Calculated properties

| formula | space group | case | theory | volume per atom [Å3/atom] |
|---|---|---|---|---|
| In2AlGaPAs3 | No. 25 | - | PBEsol | 25 |
| AuAgBa2Sb2 | No. 7 | -0.5% uniaxial strain along [100] | HISS | 32 |
| Rh2AgSi | No. 123 | - | MACE-MPA-0 (machine-learned potential) | 14 |
| Rb4HClBr2 | No. 10 | - | PBEsol | 36 |
| CaSb2 | P21/m | - | PET-OMat-S (machine-learned potential) | 29 |
| ordered Sc0.5In0.5N | No. 38 | - | HSE06 | 12 |
| AlZnTa2 | No. 38 | +1% biaxial strain in the (001) plane | BEEF-vdW | 17 |
| SnTiZrSe6 | No. 156 | - | rVV10 | 25 |